At the r²SCAN level, a (100)-oriented surface of Ca2GeO4 [Pnma, No. 62] shows an ionization energy of 4.77 eV.
According to r²SCAN, a (11-20)-oriented surface of ordered ZnSe0.75S0.25 [R3m, No. 160] has an ionization energy of 6.03 eV.
At the r²SCAN level, the (10-14) surface of CaGa2O(BO3)2 [R32] shows an ionization energy of 7.03 eV.
At the r²SCAN level, a (11-20)-oriented surface of CdGaSbS [R3m, No. 160] shows an ionization energy of 5.10 eV.
At the r2SCAN+U+rVV10 level, a (0001)-oriented surface of K3V3O8 [P-3m1, No. 164] shows an ionization energy of 4.57 eV.
At the r2SCAN+rVV10 level, the (001) surface of AgHg2BSe4 [I-42m] shows an ionization energy of 5.07 eV.
At the r²SCAN level, the (100) surface of U2V2O11 [P21/c] shows an ionization energy of 8.60 eV.
According to r²SCAN, a (111)-oriented surface of La3BiO6 [Ibca, No. 73] has an ionization energy of 4.75 eV.
According to r2SCAN+rVV10, a (001)-oriented surface of Cs2AgTaTe4 [Fddd, No. 70] has an ionization energy of 4.42 eV.
At the r²SCAN level, a (10-11)-oriented surface of BaAgBi [P6_3/mmc, No. 194] shows an ionization energy of 2.71 eV.
At the r²SCAN level, the (11-20) surface of Hg5Te4Se [R3m] shows an ionization energy of 5.14 eV.
According to r²SCAN, a (0001)-oriented surface of InSiS3 [P-31m, No. 162] has an ionization energy of 6.56 eV.
At the r2SCAN+rVV10 level, a (01-12)-oriented surface of delafossite AgGaO2 [R-3m, No. 166] shows an ionization energy of 5.50 eV.
At the r2SCAN+U+rVV10 level, a (112)-oriented surface of ZrMoO4 [I4_1/amd, No. 141] shows an ionization energy of 6.29 eV.
At the r2SCAN+rVV10 level, a (010)-oriented surface of ordered Hg0.25Cd0.75Se [Pmn2_1, No. 31] shows an ionization energy of 5.88 eV.
At the r2SCAN+rVV10 level, a (001)-oriented surface of ZnSnF4 [P-1, No. 2] shows an ionization energy of 6.02 eV.
At the r2SCAN+rVV10 level, a (100)-oriented surface of Tm2(CN2)3 [C2/m, No. 12] (remark: 4f levels left out) shows an ionization energy of 5.77 eV.
According to r2SCAN+rVV10, a (100)-oriented surface of Ag2SiSe2S [Cmc2_1, No. 36] has an ionization energy of 5.74 eV.
At the r²SCAN level, a (10-2)-oriented surface of MgZnB2O5 [P-1, No. 2] shows an ionization energy of 6.23 eV.
At the r²SCAN level, a (211)-oriented surface of InS [I4/mmm, No. 139] shows an ionization energy of 5.23 eV.
At the r²SCAN level, the (0001) surface of CaSiTeO6 [P312] shows an ionization energy of 4.79 eV.
According to r²SCAN, a (010)-oriented surface of ordered Hg0.25Cd0.75O [Pmn2_1, No. 31] has an ionization energy of 5.93 eV.
At the r²SCAN level, a (121)-oriented surface of olivine-type CaYGaO4 shows an ionization energy of 5.89 eV.
According to r2SCAN+rVV10, a (010)-oriented surface of BeSiAsP [Cc, No. 9] has an ionization energy of 5.63 eV.